bare Pnma-NiSi(010) (shortest cell edge along b), surface Ni atom (bonded to 6 Si, and to Ru of the adsorbate; 1.3 Å below the adsorbate-free surface's top heavy atom) beside intact adsorbed RuCp2, coverage 0.89 per nm² | r2SCAN+rVV10 (remark: the thin slab distorts; the surface is metastable, as it has a lower form; partly dissociated, with a bond stretched by over 18%) | minimum bond distance r_min(Ni–Si): 2.31 Å | maximum bond distance r_max(Ni–Si): 2.54 Å | r(Ni_surf–Ru_ads): 2.95 Å